Calculated properties

At the r2SCAN+rVV10 level, OsOF3 in I4/m shows a magnetic moment of 0.00 μ_B/atom.
According to PBE, Ca2MgN2 in I4/mmm has a magnetic moment of 0.00 μ_B/atom.